Simulation summary

r2SCAN predicts that tetragonal Zr$_2$TiAu in P4/mmm has a lowest optical phonon at the zone centre (negative if imaginary) of 88.95 cm⁻¹.